Calculated properties

CH3CH on Ru(10-15) by rev-vdW-DF2 -> shortest bond from adsorbate C to surface Ru 2.04 Å, longest C-H bond length within the adsorbate 1.11 Å, C-C bond length within the adsorbate 1.52 Å